DFT results

crystal	case	functional	remark	result
a-InGaZnO4	O atom (bonded to 3 In and 1 Zn; to 2 In and 1 Zn without the defect; 3.86 Å from the defect) at an O vacancy (charge 0; the missing O was bonded to 2 Ga and 1 Zn; nearest metals In at 2.1 Å, Zn at 2.1 Å, Ga at 2.2 Å, Ga at 2.9 Å and In at 3.2 Å)	HSE06 on r2SCAN geometries	such values missed their lab check; a learned potential made the glass	quadrupole coupling C_Q of ¹⁷O -2.79 MHz
amorphous SiO2 with 4.1 OH per nm²	reaction O-H* + O-SiPh(OMe)2* → (O)2SiPh(OMe)* + MeOH (later ligand exchange; following O-H* + SiPh(OMe)3 → O-SiPh(OMe)2* + MeOH; the grafted Si is bonded to one O of the surface), 1.45 nm² cell	transition-state theory on r2SCAN+rVV10	this method missed its lab check on barriers; a lower path may exist; may be largely strain; one patch of a glass that a learned potential made	log10 of the rate constant of crossing the barrier in s⁻¹ (100 °C) -10.6; log10 of the rate constant of crossing the barrier in s⁻¹ (200 °C) -5.8; log10 of the rate constant of crossing the barrier in s⁻¹ (300 °C) -2.7; log10 of the rate constant of crossing the barrier in s⁻¹ (400 °C) -0.5